Simulation summary

aqueous cleavage of the Si-H bond of Si(OSiH3)2(SiH3)-H (a cluster model of silicon's native oxide) by acid hydrolysis with H3O⁺, 3 further explicit waters, etchant at 1 mol/L, direct path with no adduct
functional: ωB97M-V/SMD//B3LYP-D4
remark: this method missed its lab check; probably too high, as the hydronium must stay beside the bond
E_elec(RC) rel. to isolated reactants: -27.7 kJ mol⁻¹
ΔEel of the TS relative to the separated reactants, concerted Si-O formation, Si-H breaking and 3 H transfers: 64.9 kJ mol⁻¹
electronic energy ΔE of the product complex referenced to the free reactants: -91.8 kJ mol⁻¹

a-SiO₂ (4.1 OH/nm²), band of the antisymmetric Si-O stretch of O bonded to two Si (one mode per cell) at the reacting site before the step O-H* + O-SiMe2(NMe2)* → (O)2SiMe2* + HNMe2 (earlier: SiMe2(NMe2)2 binds at O-H and loses NMe2 as HNMe2), 1.5 nm² cell
functional: r2SCAN+rVV10
remark: such values missed their lab check in r2SCAN+rVV10; one small patch, and a learned potential made the glass
harmonic frequency: 1061 cm^-1

niobium in place of an titanium atom in amorphous TiB₂, mean over sites
functional: r2SCAN
remark: not checked against measurements; a learned potential made the glass; sites were chosen for an easy hop of the host's atom
binding energy to a neighboring Ti vacancy (positive = attractive): 0.06 eV
migration barrier into a neighboring Ti vacancy: 2.21 eV
vacancy-assisted diffusion activation energy measured from the Ti self-diffusion value (difference of migration barriers, less the binding to the vacancy): 0.44 eV

bare silicon (001) surface with a 2×1 reconstruction, band of the umbrella of CH3 bonded to Ge (one mode per cell) at the reacting site after the step GeH3CH3(g) → GeH2CH3* + H* (at the two atoms of one dimer (bare Si and bare Si)), 2.4 nm² cell
functional: PBEsol
remark: not checked against measurements; the product may have lower forms
surface-normal component of the infrared intensity per cell: 0.0 km/mol

NbSi2 (P6222), C trapped at a vacancy of Si, C next to 3 Si
functional: r2SCAN
remark: rough, from a coarse k-mesh
defect relaxation volume: -0.7 Å3

ordered AlSb₀.₁₂₅As₀.₈₇₅ (F4̄3m), C incorporated on the Sb sublattice, an ordered alloy
functional: DD-RSH-CAM
remark: this method missed its lab check
highest stable defect charge state: 0.00 e
lowest stable charge state: -1 e

niobium boride (NbB₂) (P6/mmm), vanadium incorporated on the Nb sublattice
functional: RPBE on r2SCAN geometries
μ(V): 0.31 Bohr magnetons

amorphous indium gallium zinc oxide with an atomic ratio of In:Ga:Zn = 3:2:1, O atom (bonded to 1 In, 1 Ga and 1 Zn; 2.66 Å from the defect) at an O vacancy with one H 2.4 Å away (charge -1; as H on metal; the missing O was bonded to 1 In, 1 Ga and 2 Zn; the metals nearest to the vacant site are In at 1.7 Å, In at 1.9 Å, Ga at 2.5 Å, In at 2.5 Å and In at 3.4 Å)
functional: r2SCAN
remark: not checked against measurements; a learned potential made the glass; it may ionize in a larger cell; metals trap two of the electrons, and in HSE06 such forms are almost never as stable as charge +1; without the cell's charged background, about 0.2 eV higher per unit of positive charge; with the core hole its sign may differ
initial-state O 1s core-level binding energy shift relative to the O average in the defect-free film: -0.30 eV
initial-state chemical shift of the O 1s XPS binding energy from the same atom's defect-free value: -0.10 eV

polar orthorhombic (Pca21) HfO2 with Y on 3.12% of the cation sites and P on 3.12% of the cation sites, stress-free, one quasi-random Hf30YPO64 cell
functional: LDA
remark: not checked against measurements
cell length a: 5.193 angstrom
lattice constant b: 4.984 angstrom
c-axis lattice parameter: 5.018 angstrom

elementary step O₃* ⟶ O₂* + O* on a Ru(101̄5) surface precovered with trimethylenemethane, C(CH2)3, at 2.2 nm⁻², 1.35 nm² cell, tmm: trimethylenemethane
functional: RPBE//rev-vdW-DF2
remark: an adsorbed state may be short-lived; it may split as it lands; the layer has a lower arrangement that the search missed; the layer rearranges into a higher form than its reference, and a lower one may exist; the search may have missed a lower arrangement of the layer; the barrier may be far too high, as the top wasn't joined to the reactant; no saddle, as the path falls straight to the products; further bonds break past the saddle
ΔE_max of the proposed path vs. adsorbed reactant: 1.06 eV

paratellurite (TeO₂), K interstitial defect
functional: r2SCAN
remark: this charge state isn't settled
nearest-neighbor K-O distance (charge state +1): 2.39 angstrom
nearest-neighbor K-O distance (charge state 0): 2.41 angstrom

first TS, Si-Si cleavage of Si(SiH₃)₂(OH)-SiH₃ (Si cluster) by OH⁻, aq., no further explicit waters, etchant at 1 mol/L, associative path; at this point: Si-O forms and H transfer
functional: ωB97M-V/SMD//B3LYP-D4
WBI of the Si–Si bond to the leaving group: 0.94
intrinsic atomic orbital partial charge on the central silicon atom: 0.60 e
leaving-silicon IAO charge: 0.34 e
Si-O WBO (bond being formed): 0.15

F diffusion along the Cu(111)/N-terminated WC-type TaN(0001) coincidence interface, matched at 4:3 surface cells, rotated by 30°, TaN strained by -0.6% and -0.6%
functional: RPBE
remark: the same calculation in r2SCAN missed its lab check; an idealized interface; some host atoms leave their sites in the lowest form
energy change on segregation from the lowest-energy site in bulk Cu (negative if energetically favourable): -0.69 eV

rutile GeO₂, As incorporated on the Ge sublattice, charge 0, spin 1/2, about D2h symmetry, nucleus: O with 3 Ge at 1.88 to 1.89 Å, 4.35 Å from the atom with the most spin, mean of 2 alike
functional: HSE06
remark: this charge is never the stable one
¹⁷O Fermi contact term: -18.5 MHz
uniaxial hyperfine constant b of the oxygen-17 nucleus (A∥ = a + 2b): -1.73 MHz
nuclear quadrupole coupling constant of ¹⁷O: 7.97 MHz
η_EFG: 0.05
∫(ρ↑ − ρ↓) dV over the atom's Voronoi cell: 0.011 electrons
atomic s spin population ρs (PAW sphere): 0.002 electrons

exchange reaction GeH₃Cl(g) + AlH₃(g) → GeH₄(g) + AlH₂Cl(g)
functional: ωB97X-D3(BJ)
r(Ge–Cl) of the reacting bond in the first reactant: 2.15 angstrom
Ge-Cl Mayer BO (reacting bond, reactant 1): 1.01
Hirshfeld charge q_Ge in reactant 1: 0.33 e
second reactant's reacting Al–H bond length: 1.59 angstrom
Mayer bond order of the second reactant's reacting aluminum–hydrogen bond: 0.95
aluminum partial charge in reactant 2 (Hirshfeld scheme): 0.49 e

pristine In₀.₅Ga₀.₅As(110), Cl atom (bonded to In of the surface) of reacted Cl2 (split into Cl (on In) and Cl (on As)), coverage 0.69 per nm²
functional: PBEsol ΔSCF on r2SCAN+rVV10 geometries
remark: its lab check passed, but had no case like this; the alloy is an ordered stand-in; other products may be lower
EB(Cl 2p3/2) (adsorbate-free surface E_vac = 0, calibrated to one experimental line): 202.51 eV